Q: What does r2SCAN meta-GGA give for polar orthorhombic ZrO₂ (space group 29) with cation-site Lu at 12.5% and compensating O vacancies on 3.12% of the O sublattice (stress-free, one quasi-random Zr28Lu4O62 cell, single domain, axis 1 the long one and 3 along the polarization as counted from fluorite) (remark: not checked against measurements)?
A: The C44 is 56 GPa, the C55 is 59 GPa and the C66 is 94 GPa.

Q: What does DFT-LDA give for polar orthorhombic Hf₀.₅Zr₀.₅O₂ (space group 29) with cation-site Mg at 6.25% and compensating O vacancies on 3.12% of the O sublattice ((111) film at 0% biaxial strain, one quasi-random Hf15Zr15Mg2O62 cell, single domain, axis 1 the long one and 3 along the polarization as counted from fluorite) (remark: not checked against measurements)?
A: The C44 is 73 GPa, the C55 is 80 GPa and the C66 is 104 GPa.

Q: What does GGA-PBEsol give for polar orthorhombic Hf₀.₅Zr₀.₅O₂ (space group 29) with cation-site Gd at 18.8% and compensating O vacancies on 4.69% of the O sublattice (stress-free, one quasi-random Hf13Zr13Gd6O61 cell, single domain, axis 1 the long one and 3 along the polarization as counted from fluorite) (remark: not checked against measurements; the polar phase is strongly distorted; a more distorted form of the stress-free polar phase is lower)?
A: The C44 is 55 GPa, the C55 is 63 GPa and the C66 is 76 GPa.

Task: estimate the GGA-PBEsol result for polar orthorhombic HfO₂ (space group 29) with cation-site Er at 6.25% and compensating O vacancies on 1.56% of the O sublattice (stress-free, one quasi-random Hf30Er2O63 cell, single domain, axis 1 the long one and 3 along the polarization as counted from fluorite) (remark: not checked against measurements).
Answer: C44 85 GPa, C55 81 GPa and C66 118 GPa

Task: estimate the GGA-PBEsol result for polar orthorhombic Hf₀.₅Zr₀.₅O₂ (space group 29) with cation-site Ca at 3.12% and compensating O vacancies on 1.56% of the O sublattice ((001) film at 0% biaxial strain, one quasi-random Zr16Hf15CaO63 cell, single domain, axis 1 the long one and 3 along the polarization as counted from fluorite) (remark: not checked against measurements).
Answer: C44 82 GPa, C55 80 GPa and C66 114 GPa

Task: estimate the r2SCAN+rVV10 result for Pca2₁ ZrO₂ with 6.25% Si on the cation sites ((111) film at -2% biaxial strain, one quasi-random Zr30Si2O64 cell, single domain, axis 1 the long one and 3 along the polarization as counted from fluorite) (remark: not checked against measurements; the polar phase is strongly distorted).
Answer: C44 68 GPa, C55 31 GPa and C66 82 GPa

Task: estimate the r2SCAN meta-GGA result for polar orthorhombic HfO₂ (space group 29) with cation-site Ca at 6.25% and compensating O vacancies on 3.12% of the O sublattice ((111) film at -2% biaxial strain, one quasi-random Hf30Ca2O62 cell, single domain, axis 1 the long one and 3 along the polarization as counted from fluorite) (remark: not checked against measurements).
Answer: C44 91 GPa, C55 82 GPa and C66 117 GPa

Q: What does DFT-LDA give for the polar Pca2₁ phase of Hf₀.₅Zr₀.₅O₂ with 6.25 cat.% La and 6.25 cat.% Ta ((001) film at 0% biaxial strain, one quasi-random Hf14Zr14La2Ta2O64 cell, single domain, axis 1 the long one and 3 along the polarization as counted from fluorite) (remark: not checked against measurements)?
A: The C44 is 86 GPa, the C55 is 87 GPa and the C66 is 126 GPa.

Task: estimate the r2SCAN+rVV10 result for the polar Pca2₁ phase of HfO₂ with 3.12 cat.% Sc and 3.12 cat.% Ta (stress-free, one quasi-random Hf30ScTaO64 cell, single domain, axis 1 the long one and 3 along the polarization as counted from fluorite) (remark: not checked against measurements).
Answer: C44 98 GPa, C55 99 GPa and C66 141 GPa

Task: estimate the GGA-PBEsol result for the polar Pca2₁ phase of HfO₂ with 6.25 cat.% Ba and 6.25 cat.% Mo (stress-free, one quasi-random Hf28Ba2Mo2O64 cell, single domain, axis 1 the long one and 3 along the polarization as counted from fluorite) (remark: not checked against measurements).
Answer: C44 75 GPa, C55 65 GPa and C66 98 GPa

Q: What does DFT-LDA give for polar orthorhombic ZrO₂ (space group 29) with cation-site Mg at 3.12% and compensating O vacancies on 1.56% of the O sublattice ((001) film at +2% biaxial strain, one quasi-random Zr31MgO63 cell, single domain, axis 1 the long one and 3 along the polarization as counted from fluorite) (remark: not checked against measurements)?
A: The C44 is 77 GPa, the C55 is 70 GPa and the C66 is 101 GPa.

Task: estimate the DFT-LDA result for polar orthorhombic (Pca21) Hf0.5Zr0.5O2 with Y on 3.12% of the cation sites, Gd on 3.12% of the cation sites and compensating vacancies on 1.56% of the O sites (stress-free, one quasi-random Hf15Zr15YGdO63 cell, single domain, axis 1 the long one and 3 along the polarization as counted from fluorite) (remark: not checked against measurements).
Answer: C44 86 GPa, C55 85 GPa and C66 121 GPa

Q: What does r2SCAN+rVV10 give for polar orthorhombic ZrO₂ (space group 29) with cation-site Sc at 6.25% and compensating O vacancies on 1.56% of the O sublattice ((111) film at +3% biaxial strain, one quasi-random Zr30Sc2O63 cell, single domain, axis 1 the long one and 3 along the polarization as counted from fluorite) (remark: not checked against measurements; the polar phase is strongly distorted)?
A: The C44 is 62 GPa, the C55 is 19 GPa and the C66 is 61 GPa.

Q: What does r2SCAN meta-GGA give for Y,Ge-codoped polar orthorhombic (Pca2_1) ZrO₂ with Y on 6.25% and Ge on 3.12% of the cation sites and compensating vacancies on 1.56% of the O sites (stress-free, one quasi-random Zr29Y2GeO63 cell, single domain, axis 1 the long one and 3 along the polarization as counted from fluorite) (remark: not checked against measurements)?
A: The C44 is 70 GPa, the C55 is 62 GPa and the C66 is 99 GPa.

Task: estimate the DFT-LDA result for polar orthorhombic (Pca21) HfO2 with La on 6.25% of the cation sites and Nb on 6.25% of the cation sites ((001) film at 0% biaxial strain, one quasi-random Hf28La2Nb2O64 cell, single domain, axis 1 the long one and 3 along the polarization as counted from fluorite) (remark: not checked against measurements).
Answer: C44 90 GPa, C55 91 GPa and C66 131 GPa

Q: What does r2SCAN meta-GGA give for polar orthorhombic HfO₂ (space group 29) with cation-site Sc at 12.5% and compensating O vacancies on 3.12% of the O sublattice ((001) film at +2% biaxial strain, one quasi-random Hf28Sc4O62 cell, single domain, axis 1 the long one and 3 along the polarization as counted from fluorite) (remark: not checked against measurements)?
A: The C44 is 77 GPa, the C55 is 49 GPa and the C66 is 89 GPa.

Task: estimate the DFT-LDA result for polar orthorhombic HfO₂ (space group 29) with cation-site Gd at 12.5% and compensating O vacancies on 3.12% of the O sublattice ((001) film at 0% biaxial strain, one quasi-random Hf28Gd4O62 cell, single domain, axis 1 the long one and 3 along the polarization as counted from fluorite) (remark: not checked against measurements).
Answer: C44 78 GPa, C55 67 GPa and C66 106 GPa

Q: What does r2SCAN+rVV10 give for polar orthorhombic (Pca21) Hf0.5Zr0.5O2 with Ba on 6.25% of the cation sites and compensating vacancies on 3.12% of the O sites ((111) film at +2% biaxial strain, one quasi-random Hf15Zr15Ba2O62 cell, single domain, axis 1 the long one and 3 along the polarization as counted from fluorite) (remark: not checked against measurements; the polar phase is strongly distorted)?
A: The C44 is 76 GPa, the C55 is 51 GPa and the C66 is 67 GPa.

Q: What does r2SCAN+rVV10 give for Pca2₁ ZrO₂ with 6.25% Si on the cation sites (stress-free, one quasi-random Zr30Si2O64 cell, single domain, axis 1 the long one and 3 along the polarization as counted from fluorite) (remark: not checked against measurements)?
A: The C44 is 77 GPa, the C55 is 34 GPa and the C66 is 86 GPa.

Q: What does DFT-LDA give for polar orthorhombic HfO₂ (space group 29) with cation-site Al at 6.25% and compensating O vacancies on 1.56% of the O sublattice (stress-free, one quasi-random Hf30Al2O63 cell, single domain, axis 1 the long one and 3 along the polarization as counted from fluorite) (remark: not checked against measurements)?
A: The C44 is 75 GPa, the C55 is 72 GPa and the C66 is 113 GPa.

Task: estimate the DFT-LDA result for Al,Ti-codoped polar orthorhombic (Pca2_1) Hf₀.₅Zr₀.₅O₂ with Al on 12.5% and Ti on 6.25% of the cation sites and compensating vacancies on 3.12% of the O sites (stress-free, one quasi-random Hf13Zr13Al4Ti2O62 cell, single domain, axis 1 the long one and 3 along the polarization as counted from fluorite) (remark: not checked against measurements; a more distorted form of the stress-free polar phase is lower).
Answer: C44 69 GPa, C55 55 GPa and C66 67 GPa

Task: estimate the r2SCAN+rVV10 result for polar orthorhombic (Pca21) ZrO2 with Zn on 3.12% of the cation sites and W on 3.12% of the cation sites (stress-free, one quasi-random Zr30ZnWO64 cell, single domain, axis 1 the long one and 3 along the polarization as counted from fluorite) (remark: not checked against measurements).
Answer: C44 83 GPa, C55 83 GPa and C66 113 GPa

Q: What does GGA-PBEsol give for polar orthorhombic HfO₂ (space group 29) with cation-site Y at 6.25% and compensating O vacancies on 1.56% of the O sublattice ((111) film at +2% biaxial strain, one quasi-random Hf30Y2O63 cell, single domain, axis 1 the long one and 3 along the polarization as counted from fluorite) (remark: not checked against measurements)?
A: The C44 is 77 GPa, the C55 is 55 GPa and the C66 is 99 GPa.

Task: estimate the GGA-PBEsol result for polar orthorhombic (Pca21) HfO2 with Gd on 6.25% of the cation sites and F on 3.12% of the anion sites (stress-free, one quasi-random Hf30Gd2O62F2 cell, single domain, axis 1 the long one and 3 along the polarization as counted from fluorite) (remark: not checked against measurements).
Answer: C44 86 GPa, C55 85 GPa and C66 123 GPa